| Crystal | Space group | System | Method | Remark | Mean electron mass [electron masses] |
|---|---|---|---|---|---|
| ordered Al0.5Ga1.5S3 | Cm | - | LDA | doubtful | 0.49 |
| Bi2PoSe2 | R3m | 2D slab, thickness 1 layer | rVV10 | - | 0.06 |
| ordered K0.5Na0.5C | Pnma | - | HSE06 | doubtful | 1.28 |
| NaAg3ZrS4 | P-43m | - | r2SCAN+rVV10 | - | 0.34 |
| Ga2GeTe | I-42d | - | r2SCAN+rVV10 | - | 0.04 |
| BaMgBiH | P3m1 | - | r2SCAN | - | 0.25 |
| Ba2SiS5 | Cm | - | PBEsol | doubtful | 0.99 |
| Ac4Cu3AgO4SeS3 | Cm | - | r2SCAN | - | 0.28 |